a-In-Ga-Sn-O (In:Ga:Sn = 4:1:1) containing an H_i defect (per-site values, averaged) was studied in HSE06 (relaxed in HSE06) (remark: a learned potential made the glass; not checked against measurements; leaves out levels buried in the valence band, so may be too shallow; some of its traps are shallow in r2SCAN, and may ionise in a larger cell), where its occupied Kohn-Sham defect eigenvalue with respect to the CBM at charge -1, OH group beside two trapped electrons equals -0.87 eV.